formula  symmetry  system  method  work function φ [eV]
Ti2Te3Se  Pm, monoclinic  (001)-oriented surface, top layer Te, then Se  r2SCAN+rVV10  5.07
Ta3Si2  P4/mbm, tetragonal  (100)-oriented surface, top layer Ta, then Si  DFT (r2SCAN)  3.52
Zr3Cr2Ga6  Pmmn  (011) surface, ending in 2 Cr over Ga  DFT (r2SCAN)  4.06
SrSi6  Cmcm, orthorhombic  (100)-oriented surface, top layer SrSi6, then SrSi6  DFT (r2SCAN)  3.81
Zr2Pt2GaBi  I-42d, tetragonal  (001)-oriented surface, top layer Zr2GaBi, then 2 Pt  DFT (r2SCAN)  3.53
LaY3As4  Cmmm, orthorhombic  (010)-oriented surface, top layer Y2As2, then LaYAs2  r2SCAN+rVV10  4.18
LaIrIn2  Cmcm, orthorhombic  (010)-oriented surface, top layer La, then 2 In  DFT (r2SCAN)  3.12
low-temperature monoclinic barium bismuthate  P21/c, monoclinic  (001)-oriented surface, top layer 2 O, then 2 Bi  DFT (r2SCAN)  4.57
Sr3Nb2O7  I4/mmm, tetragonal  (103)-oriented surface, top layer a half layer of O, then Sr  DFT (r2SCAN)  2.78
BaSrAs6  Cm, monoclinic  (100)-oriented surface, top layer 2 As, then 2 As and Ba  r2SCAN+rVV10  4.07
Zr3Ni2PdAl3  P-62m  (0001) surface, ending in Zr3Pd over Ni2Al3  DFT (r2SCAN)  3.58
Ca3MgPd3  Cmcm, orthorhombic  (010)-oriented surface, top layer 2 Ca, then Pd and 2 Pd  DFT (r2SCAN)  2.51
Sr2Rh4Sn3Sb  P-4m2, tetragonal  (001)-oriented surface, top layer a half layer of Sr, then Sn  DFT (r2SCAN)  2.49
Ca7In3O2  Cmmm, orthorhombic  (010)-oriented surface, top layer Ca, then In  DFT (r2SCAN)  2.80
Th3Tl5  Cmcm  (111) surface, ending in Th over Th and 3 Tl  DFT (r2SCAN)  3.39
beta-yttrium trialuminide  R-3m, rhombohedral  (01-12)-oriented surface, top layer 2 Al, then YAl  DFT (r2SCAN)  4.17
MnFe3Si4  R3, rhombohedral  (01-12)-oriented surface, top layer Si, then FeSi  DFT (r2SCAN)  4.91
LaNiZn  P-62m, hexagonal  (10-10)-oriented surface, top layer a half layer of Zn, then LaNiZn  DFT (r2SCAN)  3.20
Hg-1212 (Ba2CaCu2HgO6)  P4/mmm, tetragonal  (001)-oriented surface, top layer Hg, then O  DFT (r2SCAN)  4.83
ThNi2Si2  I4/mmm, tetragonal  (001)-oriented surface, top layer Si, then 2 Ni  DFT (r2SCAN)  4.80
Nd2BiN  P4/nmm  (100) surface, ending in Nd2BiN over Nd2BiN  r2SCAN+rVV10  3.11
Heusler ScPt2In  -  (111)-oriented surface, top layer In, then Pt  DFT (r2SCAN)  4.23
Y3BiO3  C2/m, monoclinic  (100)-oriented surface, top layer O, then YBi  DFT (r2SCAN)  2.17
CaNi4Sn2  I4/mcm, tetragonal  (110)-oriented surface, top layer 2 Ca, then Sn  DFT (r2SCAN)  2.60
Mg2In  P-62m, hexagonal  (11-20)-oriented surface, top layer Mg, then 2 Mg  DFT (r2SCAN)  3.67
CaCu2Si2  I4/mmm, tetragonal  (103)-oriented surface, top layer Cu, then Si  DFT (r2SCAN)  3.90
BaAuAs  P63/mmc, hexagonal  (0001)-oriented surface, top layer a half layer of Ba, then AuAs  r2SCAN+rVV10  1.60
m = 8 monophosphate tungsten bronze W4O10(PO4)  -  (010)-oriented surface, top layer W2O4 (out of W3O9), then W3O9 and W2O10P2  DFT (r2SCAN)  6.24
AgCuSnTe3  P21/m, monoclinic  (001)-oriented surface, top layer CuTe, then CuTe  r2SCAN+rVV10  5.08
LaIrGe  I41md, tetragonal  (001)-oriented surface, top layer La, then Ge  DFT (r2SCAN)  2.24
C15 Laves phase CeIr2  -  (110)-oriented surface, top layer a half layer of CeIr, then Ir  DFT (r2SCAN)  3.06
Hg3Te2Se  Imm2, orthorhombic  (011)-oriented surface, top layer a half layer of Hg, then Te  r2SCAN+rVV10  5.49